Simulation summary

1. trigonal Hf3Br2Cl4 (P3m1): HSE06+D3 calculated band gap 1.13 eV
2. trigonal rhodium aluminum silicide Rh2Al2Si (P-3m1): HSE (remark: without LO-TO splitting) top optical phonon 352 cm-1
3. aluminum selenide AlSe, two-dimensional (2D) nanosheet, +1% biaxial strain in its plane: MACE-MPA-0 (machine-learned potential) lowest optical phonon at the zone centre (negative if imaginary) 59.82 cm⁻¹
4. tetragonal intermetallic Ni2CuGa (P4/mmm), on the lattice of Ni2CuSn: r²SCAN elastic constant C33 120.9 GPa, elastic constant C44 65.28 GPa, largest spin moment on one atom 0.000 μB, Poisson's ratio (Hill average) 0.273, longitudinal speed of sound in a polycrystal 4.384 km/s, transverse speed of sound in a polycrystal 2.450 km/s